Simulation summary

MoZrV2Si4 in #25 was studied in r²SCAN, where its enthalpy of formation equals -0.25 eV/atom.
Within GGA-PBE, Cr2HfCN2 in #139 (remark: not the ground state) is found to have an enthalpy of formation of -0.53 eV/atom.
AgHZnP2O7 in #2 was studied in GGA-PBE, where its enthalpy of formation equals -1.70 eV/atom.
CdAl in Pm-3m was studied in PET-MAD-S 1.6 (machine-learned potential), where its enthalpy of formation equals 0.26 eV/atom.
ordered Cd0.5Hg0.5S0.75Se0.25 in #8 was studied in SevenNet-l3i5 (machine-learned potential), where its enthalpy of formation equals -0.40 eV/atom.
Within GGA-PBEsol, CuTa in Cmcm is found to have an enthalpy of formation of 0.11 eV/atom.
Within GGA-PBE, HfSnSi2O8 in #47 is found to have an enthalpy of formation of -2.29 eV/atom.
Within GGA-PBE, Pd4Ga3Si in #146 is found to have an enthalpy of formation of -0.61 eV/atom.
ordered Rb0.5K0.5MgF3 in #225 was studied in vdW-DF2, where its enthalpy of formation equals -3.68 eV/atom.
AuCuCd4Sn4 in #5 was studied in MACE-MPA-0 (machine-learned potential), where its enthalpy of formation equals 0.00 eV/atom.
Within GGA-PBE, Mn3Ir5C2 in #38 is found to have an enthalpy of formation of 0.28 eV/atom.
Within RPBE, ordered BaZr0.5Hf0.5O3 in #123 is found to have an enthalpy of formation of -3.29 eV/atom.
PbMgSSe in #123 was studied in r²SCAN, where its enthalpy of formation equals -0.94 eV/atom.
AuCoPtSn in F-43m was studied in MACE-MPA-0 (machine-learned potential), where its enthalpy of formation equals 0.06 eV/atom.
Within GGA-PBEsol, TiTaSiGe in #25 is found to have an enthalpy of formation of -0.40 eV/atom.
Within GGA-PBEsol, PdNi3Si4 in Pm is found to have an enthalpy of formation of -0.58 eV/atom.
Within SCAN, NbV2MoSe6 in R3 (remark: doubtful: it includes the strain energy of another functional's geometry) is found to have an enthalpy of formation of -0.71 eV/atom.
Hg2SSe in Amm2 was studied in DFT-LDA (remark: doubtful: it includes the strain energy of another functional's geometry), where its enthalpy of formation equals 0.01 eV/atom.
CrRuCl3Br3 in #146 was studied in rev-vdW-DF2, where its enthalpy of formation equals -0.86 eV/atom.
ordered Ba0.5Ca0.5Cu2O2 in #119 was studied in revPBE (remark: doubtful: it includes the strain energy of another functional's geometry), where its enthalpy of formation equals -1.18 eV/atom.
Within PBE+U, BaSr4Mn5O15 in R-3m is found to have an enthalpy of formation of -2.43 eV/atom.
MgY2NiCd in #65 was studied in LAK (remark: doubtful: it includes the strain energy of another functional's geometry), where its enthalpy of formation equals -0.24 eV/atom.
In2GaTe3 in #164 was studied in r²SCAN (remark: doubtful: it includes the strain energy of another functional's geometry), where its enthalpy of formation equals -0.32 eV/atom.
Within GGA-PBEsol, Fe3NiN in #221 is found to have an enthalpy of formation of -0.13 eV/atom.
Ge3Si3N8 in Pm was studied in GGA-PBEsol (remark: doubtful: it includes the strain energy of another functional's geometry), where its enthalpy of formation equals -0.71 eV/atom.
SnCSi6 in R3m was studied in PET-OMat-S (machine-learned potential), where its enthalpy of formation equals 0.26 eV/atom.
WFeB in #62 was studied in GGA-PBE, where its enthalpy of formation equals -0.38 eV/atom.
Sc3Fe4Si4 in Immm was studied in GGA-PBE, where its enthalpy of formation equals -0.63 eV/atom.
Within r²SCAN, ordered Ta0.5Nb0.5N in #187 (P-6m2 configuration, 25% heteroatomic pairs) (remark: doubtful: it includes the strain energy of another functional's geometry) is found to have an enthalpy of formation of -1.22 eV/atom.
Sc3Al in #194 was studied in MS2 (remark: doubtful: it includes the strain energy of another functional's geometry), where its enthalpy of formation equals -0.27 eV/atom.
SnCSi2Te8 in #156 was studied in revPBE+D3(BJ) (remark: doubtful: it includes the strain energy of another functional's geometry), where its enthalpy of formation equals 0.83 eV/atom.
Within SevenNet-l3i5 (machine-learned potential), Ni2PI in #31 is found to have an enthalpy of formation of -0.23 eV/atom.